Computed values

According to r2SCAN, Sc3Pd2Ge4 [C2/m, No. 12] has a Drude plasma frequency of 3.09 eV, a √⟨v_F²⟩ of 4.48 ×10⁵ m/s, a ρ0λ product of 24.1 ×10⁻¹⁶ Ω m², a lowest Drude plasma frequency of 1.97 eV, a maximum Drude plasma frequency of 3.66 eV and a best-axis ρλ of 17.6 ×10⁻¹⁶ Ω m².
At the r2SCAN+rVV10 level, Y4GePTe2 [P2/m, No. 10] shows a Drude plasma frequency of 3.41 eV, a √⟨v_F²⟩ of 6.55 ×10⁵ m/s, a ρ0λ product of 28.4 ×10⁻¹⁶ Ω m², a lowest Drude plasma frequency of 2.92 eV, a maximum Drude plasma frequency of 3.70 eV and a best-axis ρλ of 25.0 ×10⁻¹⁶ Ω m².
According to r2SCAN, Ca6PtAu5 [Cmmm, No. 65] has a Drude plasma frequency of 6.14 eV, a √⟨v_F²⟩ of 7.29 ×10⁵ m/s, a ρ0λ product of 10.3 ×10⁻¹⁶ Ω m², a lowest Drude plasma frequency of 6.10 eV, a maximum Drude plasma frequency of 6.17 eV and a best-axis ρλ of 10.3 ×10⁻¹⁶ Ω m².
At the r2SCAN level, Sc2Zn3In3 [P-6m2, No. 187] shows a Drude plasma frequency of 4.32 eV, a √⟨v_F²⟩ of 6.03 ×10⁵ m/s, a ρ0λ product of 17.0 ×10⁻¹⁶ Ω m², a lowest Drude plasma frequency of 4.22 eV, a maximum Drude plasma frequency of 4.37 eV and a best-axis ρλ of 15.8 ×10⁻¹⁶ Ω m².
At the r2SCAN+rVV10 level, CuNi2Te3 [P21/m, No. 11] shows a Drude plasma frequency of 3.22 eV, a √⟨v_F²⟩ of 4.00 ×10⁵ m/s, a ρ0λ product of 20.7 ×10⁻¹⁶ Ω m², a lowest Drude plasma frequency of 1.88 eV, a maximum Drude plasma frequency of 4.50 eV and a best-axis ρλ of 12.0 ×10⁻¹⁶ Ω m².
According to r2SCAN+rVV10, LiTl4Np3Te8 [R-3m] has a Drude plasma frequency of 1.47 eV, a √⟨v_F²⟩ of 2.41 ×10⁵ m/s, a ρ0λ product of 60.7 ×10⁻¹⁶ Ω m², a lowest Drude plasma frequency of 1.33 eV, a maximum Drude plasma frequency of 1.53 eV and a best-axis ρλ of 54.4 ×10⁻¹⁶ Ω m².
According to r2SCAN+U, Pu7AsCl12 [R-3, No. 148] has a Drude plasma frequency of 0.23 eV, a √⟨v_F²⟩ of 0.52 ×10⁵ m/s, a ρ0λ product of 531 ×10⁻¹⁶ Ω m², a lowest Drude plasma frequency of 0.22 eV, a maximum Drude plasma frequency of 0.24 eV and a best-axis ρλ of 456 ×10⁻¹⁶ Ω m².
According to r2SCAN, ZrFe4Sb [F-43m, No. 216] has a Drude plasma frequency of 1.35 eV, a √⟨v_F²⟩ of 2.29 ×10⁵ m/s, a ρ0λ product of 67.4 ×10⁻¹⁶ Ω m² and a transport spin polarization of -50 %.
According to r2SCAN, La3Ta2N6 [I4/mmm] has a Drude plasma frequency of 2.78 eV, a √⟨v_F²⟩ of 5.48 ×10⁵ m/s, a ρ0λ product of 38.8 ×10⁻¹⁶ Ω m², a lowest Drude plasma frequency of 0.39 eV, a maximum Drude plasma frequency of 3.40 eV and a best-axis ρλ of 26.3 ×10⁻¹⁶ Ω m².
At the r2SCAN level, Mg2Ir2Ge [C2/c, No. 15] shows a Drude plasma frequency of 1.77 eV, a √⟨v_F²⟩ of 3.90 ×10⁵ m/s, a ρ0λ product of 68.6 ×10⁻¹⁶ Ω m², a lowest Drude plasma frequency of 1.33 eV, a maximum Drude plasma frequency of 2.27 eV and a best-axis ρλ of 42.6 ×10⁻¹⁶ Ω m².
According to r2SCAN, Y3Mg2AgAu3 [Amm2, No. 38] has a Drude plasma frequency of 4.09 eV, a √⟨v_F²⟩ of 4.52 ×10⁵ m/s, a ρ0λ product of 14.7 ×10⁻¹⁶ Ω m², a lowest Drude plasma frequency of 3.56 eV, a maximum Drude plasma frequency of 4.85 eV and a best-axis ρλ of 9.55 ×10⁻¹⁶ Ω m².
According to r2SCAN, Sc2SiSe [Cmcm, No. 63] has a Drude plasma frequency of 2.99 eV, a √⟨v_F²⟩ of 3.85 ×10⁵ m/s, a ρ0λ product of 21.7 ×10⁻¹⁶ Ω m², a lowest Drude plasma frequency of 2.02 eV, a maximum Drude plasma frequency of 3.78 eV and a best-axis ρλ of 13.8 ×10⁻¹⁶ Ω m².